First-principles data

PBE0-D3(BJ)/SMD//B3LYP-D4 run on Si-N bond breaking by H2O (H3PO4-assisted, aqueous, Si3N4 cluster model Si(OH)3-NH2), 1 M etchant, 3 more waters treated explicitly, associative channel (remark: this method missed its lab check; another of the molecules may react from a side branch more easily; ωB97M-V's Si-N barriers are far below those from measured etch rates) finished: Gibbs energy barrier at 25 °C (largest rise from the reactants or any minimum reached first) = 38.1 kJ/mol, log10 of the Eyring rate per bond in s⁻¹ (25 °C, 1 mol/L of etchant) = 6.1
ωB97M-V/SMD//B3LYP-D4 run on the aqueous cleavage of the Si-O bond of Si(CF3)(OH)2-OSiH3 (a cluster model of a low-k film or a silane's monolayer) by F⁻, 3 further explicit waters, etchant at 1 mol/L, associative path (remark: this method missed its lab check) finished: Gibbs energy barrier at 25 °C (largest rise from the reactants or any minimum reached first) = 82.1 kJ/mol, log10 of the Eyring rate per bond in s⁻¹ (25 °C, 1 mol/L of etchant) = -1.6, log10 of the second-order Eyring rate constant per bond in L mol⁻¹ s⁻¹ (25 °C, dilute limit) = 2.6
ωB97M-V/C-PCM//B3LYP-D4 run on aqueous oxidation of the Ge-H bond of GeH2(GeH3)-H (a cluster model of germanium) by peracetic acid with HF, one-step oxidation mechanism, with 3 additional explicit waters, etchant as a preformed complex at 1 M (remark: this method missed its lab check; B3LYP-D4 and ωB97M-V disagree, so the saddle may be misplaced; probably too high, as this functional overestimates saddles with a long O-O bond; ωB97M-V's barriers for Ge and SiGe are far above those from measured etch rates) finished: Gibbs energy barrier at 25 °C (largest rise from the reactants or any minimum reached first) = 143.5 kJ/mol, log10 of the Eyring rate per bond in s⁻¹ (25 °C, 1 mol/L of preassociated etchant) = -12.3
PBE0-D3(BJ)/SMD//B3LYP-D4 run on cleavage of the Si–O bond in the Sn silicate model cluster SiF3-OSn(OH)3 by aqueous HF2⁻, 1 M etchant, 3 more waters treated explicitly, associative channel (remark: this method missed its lab check; another path, with a much lower barrier, may be taken instead; the metal has fewer neighbors than in many solids, so may react far more easily than its film; the metal may hold too few waters; forms with a further bridge, which can be much lower, were left out) finished: Gibbs energy barrier at 25 °C (largest rise from the reactants or any minimum reached first) = 25.2 kJ/mol, log10 of the Eyring rate per bond in s⁻¹ (25 °C, 1 mol/L of etchant) = 8.4
ωB97M-V/C-PCM//B3LYP-D4 run on Ge–Si bond cleavage in GeH(SiH3)2-SiH3 (a cluster model of SiGe) by aqueous F⁻ in the presence of NH4⁺, adduct-free direct pathway, 1 M etchant as a preformed complex, 3 added explicit waters (remark: this method missed its lab check; ωB97M-V's barriers for Ge and SiGe are far above those from measured etch rates) finished: Gibbs energy barrier at 25 °C (largest rise from the reactants or any minimum reached first) = 177.7 kJ/mol, log10 of the Eyring rate per bond in s⁻¹ (25 °C, 1 mol/L of preassociated etchant) = -18.3
ωB97M-V/SMD//B3LYP-D4 run on hydrolysis of the Si-Si bond in SiH2(SiH3)-SiH3 (a cluster model of silicon) in aqueous solution, 6 additional explicit water molecules, pure water, associative pathway, not the lowest one found (remark: this method missed its lab check) finished: Gibbs energy barrier at 25 °C (largest rise from the reactants or any minimum reached first) = 121.4 kJ/mol
LC-ωPBE-D3(BJ)/SMD//B3LYP-D4 run on the aqueous cleavage of the Si-C bond of SiF3-CH2OH (a cluster model of a low-k film, as made or after a plasma) by HF2⁻, 3 further explicit waters, etchant at 1 mol/L, associative path (remark: this method missed its lab check) finished: Gibbs energy barrier at 25 °C (largest rise from the reactants or any minimum reached first) = 111.5 kJ/mol, log10 of the Eyring rate per bond in s⁻¹ (25 °C, 1 mol/L of etchant) = -6.7
LC-ωPBE-D3(BJ)/SMD//B3LYP-D4 run on the aqueous oxidation of the Si-Ge bond of Si(OH)2F-GeH3 (a cluster model of SiGe) by H2O2, 3 further explicit waters, etchant at 1 mol/L, multistep oxidation (remark: this method missed its lab check; ωB97M-V's barriers for Ge and SiGe are far above those from measured etch rates) finished: Gibbs energy barrier at 25 °C (largest rise from the reactants or any minimum reached first) = 105.4 kJ/mol, log10 of the Eyring rate per bond in s⁻¹ (25 °C, 1 mol/L of etchant) = -5.7
ωB97M-V/SMD//B3LYP-D4 run on H3PO4-facilitated reaction of water with SiHF2-SiH3 (a silicon cluster model) that breaks the Si–Si bond in aqueous solution, extra explicit waters: 3, etchant: 1 M, mechanism: associative, path: alternative to the lowest found (remark: this method missed its lab check) finished: Gibbs energy barrier at 25 °C (largest rise from the reactants or any minimum reached first) = 104.6 kJ/mol
r2SCAN-D4/SMD//B3LYP-D4 run on aqueous cleavage of the Ge-O bond of Ge(GeH3)(OH)2-OGeH3 (a cluster model of germanium's native oxide) by F⁻, 1 M etchant, 3 more waters treated explicitly, associative channel (remark: this method missed its lab check) finished: Gibbs energy barrier at 25 °C (largest rise from the reactants or any minimum reached first) = 63.1 kJ/mol, log10 of the Eyring rate per bond in s⁻¹ (25 °C, 1 mol/L of etchant) = 1.7
PBE0-D3(BJ)/SMD//B3LYP-D4 run on aqueous cleavage of the B-O bond of B(OH)2-OPO(OH)2 (a cluster model of borophosphosilicate glass) by H3PO4, 1 M etchant, 3 more waters treated explicitly, associative channel (remark: this method missed its lab check; a lower path may exist) finished: Gibbs energy barrier at 25 °C (largest rise from the reactants or any minimum reached first) = 24.7 kJ/mol, log10 of the Eyring rate per bond in s⁻¹ (25 °C, 1 mol/L of etchant) = 8.5
ωB97M-V/SMD//B3LYP-D4 run on cleavage of the Si–O bond in the Al silicate model cluster SiF3-OAl(OH)2(H2O) by aqueous HF2⁻, +3 explicit H2O, 1 M etchant, associative route, 2nd alternative to the lowest route found (remark: this method missed its lab check; the metal has fewer neighbors than in many solids, so may react far more easily than its film; the metal may hold too few waters; forms with a further bridge, which can be much lower, were left out) finished: Gibbs energy barrier at 25 °C (largest rise from the reactants or any minimum reached first) = 58.0 kJ/mol